DFT results

We ran GGA-PBEsol on the bcc W Σ3 (112)[1-10] coherent twin boundary with B at the boundary (1.36 solute atoms/nm²) (remark: the same calculation in r2SCAN missed its lab check) and found that its E_seg at the most stable site (reference: most stable site in bulk W, negative = bound) is -1.64 eV.
We ran r²SCAN on H diffusion along the coincidence interface of W(001) with TiN(001) (domain-matched at 8:9 surface unit cells, 45° twist, TiN carrying strains of -0.2% and -0.2%) (remark: this method missed its lab check; an idealized interface) and found that its segregation energy referenced to the solute's lowest-energy site in bulk W (negative values favor segregation) is -1.22 eV.